Simulation summary

1. Heusler Pd₂HfIn (111) surface, terminated by In over Pd: r2SCAN vacuum work function 4.12 eV
2. SrAg₂Si₂ (001) surface (I4/mmm, No. 139), terminated by Si over Sr: r2SCAN vacuum work function 4.70 eV
3. Ca₅Pt₄Au (100) surface (P4/mmm, No. 123), terminated by 5 Ca over Pt₄Au: r2SCAN vacuum work function 3.10 eV
4. YPd2Ga3 (P6/mmm), (10-11) surface, ending in half a plane of Ga over Pd: r2SCAN vacuum work function 4.39 eV